Calculated properties

Within GLLB-SC, Ba2TlPCl2 in P-6m2 is found to have a calculated band gap of 2.00 eV.
In8AlGaP4Sb6 in C2 was studied in DFT (r2SCAN), where its calculated band gap equals 0.19 eV.
The (010) surface of La2CoPtGe4 in Amm2 (8.6 Å film) was studied in hybrid DFT (HSE06), where its calculated band gap equals 0.00 eV.
Within hybrid DFT (HSE06), Ag4ZnIn2 (100) in C2/m (11.6 Å thick film) is found to have a calculated band gap of 0.00 eV.
ScPdAuZn in F-43m was studied in r2SCAN+D3(BJ), where its calculated band gap equals 0.00 eV.
Within HSE12s, the (10-10) surface of Sc3PtZn3Si2 in P-62m (22.5 Å film) is found to have a calculated band gap of 0.00 eV.
YNiGe2 (100) in Cmcm (4.0 Å thick film) was studied in hybrid DFT (HSE06), where its calculated band gap equals 0.00 eV.
MgMnBr6 in P-1 was studied in PBEsol+DMFT, where its calculated band gap equals 0.74 eV.
Within PBEsol+D3(BJ), Au3In4Sn2 in I-4m2 is found to have a calculated band gap of 0.00 eV.
Within r2SCANh, AlGaTe5 in Cmc21 is found to have a calculated band gap of 1.40 eV.
A 2D form of indium(III) telluride in C2/m (2 ML) was studied in r2SCAN+D3(BJ), where its calculated band gap equals 1.00 eV. Experiment gives bulk In2Te3 (sphalerite, high-temperature, F-43m) a band gap of 1.0 eV (298 K, approximate).
A 2D form of AgBrCl in Cm (3 ML) was studied in DFT (LDA), where its calculated band gap equals 0.00 eV.
Within hybrid DFT (HSE06), Mg4PdBi (001) in C2/c (10.5 Å thick film) is found to have a calculated band gap of 0.00 eV.
Within DFT (r2SCAN), the (311) surface of RhSn2 in Fm-3m (11.4 Å film) is found to have a calculated band gap of 0.00 eV. When bulk RhSn2 (C16, I4/mcm) is measured, the band gap is 0 eV (a metal, no gap).
Mg3Zr2 in R-3m was studied in DFT (PBEsol), where its calculated band gap equals 0.00 eV.
Mg3TiRh4 in R-3m was studied in BEEF-vdW, where its calculated band gap equals 0.00 eV.